{"formula": "FeIr9Cu2", "sg": "P4/mmm", "xc": "PET-OMat-S (machine-learned potential)", "elastic tensor component C44 [GPa]": 130.2, "Poisson's ratio (Hill)": 0.323, "speed of sound (longitudinal, polycrystalline) [km/s]": 4.699, "polycrystalline transverse sound velocity [km/s]": 2.405, "Debye temperature from elastic constants [K]": 333.3}
{"formula": "HfFe4Pd", "sg": "F-43m", "xc": "r2SCAN", "elastic tensor component C44 [GPa]": 90.49, "largest atomic spin magnetic moment [Bohr magnetons]": 2.651, "Poisson's ratio (Hill)": 0.284, "speed of sound (longitudinal, polycrystalline) [km/s]": 5.161, "polycrystalline transverse sound velocity [km/s]": 2.834, "Debye temperature from elastic constants [K]": 393.0}
{"formula": "TiZr2CrN4", "sg": "R3m", "xc": "PET-OMat-S (machine-learned potential)", "elastic tensor component C44 [GPa]": 160.7, "Poisson's ratio (Hill)": 0.244, "speed of sound (longitudinal, polycrystalline) [km/s]": 7.964, "polycrystalline transverse sound velocity [km/s]": 4.634, "Debye temperature from elastic constants [K]": 696.4}
{"formula": "NbRu4Ge3", "sg": "I4/mmm", "xc": "PET-OMat-S (machine-learned potential)", "elastic tensor component C44 [GPa]": 53.72, "Poisson's ratio (Hill)": 0.377, "speed of sound (longitudinal, polycrystalline) [km/s]": 5.273, "polycrystalline transverse sound velocity [km/s]": 2.345, "Debye temperature from elastic constants [K]": 322.6}